When Nb5O12V4 (No. 6) is calculated with r²SCAN+U, the magnetic moment per atom is 0.24 Bohr magnetons per atom.
When Fe3NiSb12Yb (No. 148) is calculated with r2SCAN, the formation energy is 0.10 eV atom⁻¹.
We ran r2SCAN on CrS3Y (No. 62) and found that its max. atomic moment is 2.68 μ_B, its magnetisation μ0M is 0.00 T and its energy of the lowest non-ferromagnetic order relative to the ferromagnetic state is -9 meV per magnetic atom.
We ran r²SCANh on As6H4Si2Zn3 (No. 122) and found that its magnetic moment per atom is 0.00 Bohr magnetons per atom.
When N4W2Zr (No. 60) is calculated with HSE06, the calculated smallest direct band-gap energy Eg,dir is 1.58 eV.
When Bi3In3Ni7PbThZr6 (No. 146) is calculated with r²SCAN+rVV10, the shear modulus is 68 GPa and the E is 171 GPa.
When Ba3P2S8 (No. 14) is calculated with r²SCAN+rVV10, the compression modulus is 36 GPa.
When FeAl2N3 (I-4m2) is calculated with r2SCAN, the max. atomic moment is 3.35 μ_B, the magnetisation μ0M is 0.00 T and the energy of the lowest non-ferromagnetic order relative to the ferromagnetic state is -606 meV per magnetic atom.
We ran r²SCANh on Cs3LuHf2Ge3TeO16 (Cm) (remark: without LO-TO splitting) and found that its highest Γ-point phonon frequency is 878 cm^-1.
We ran an optimally tuned hybrid with spin-orbit coupling on CuCdBS3 (Cc) and found that its calculated VBM–CBM gap is 2.91 eV.
We ran r2SCAN on Na2BaO (P4/nmm) (spin-orbit: if heavy) and found that its ρ(300 K) for 8 nm × 8 nm wire (r2SCAN, SOC-corrected where applicable) is 19.3 μΩ·cm.
When Al2Mg3Sb4 (No. 15) is calculated with HSE06, the calculated VBM–CBM gap is 0.93 eV.
We ran Boltzmann equation in PET-MAD, on a structure that the potential relaxed and DFT didn't on Pb3Y2Si3O12 (P63/m) (temperature: 300) and found that its mean relative phonon linewidth at 300 K (BTE, machine-learning potential) is 18.57 %.
We ran r2SCAN on PdGaAs (F-43m) and found that its compression modulus is 112 GPa.
We ran r²SCAN+U on CuO (No. 15) and found that its compression modulus is 115 GPa.
When ThOs4As9P3 (R3) is calculated with r2SCAN, the density is 9.69 g/cm³ and the cohesive energy is 4.88 eV atom⁻¹.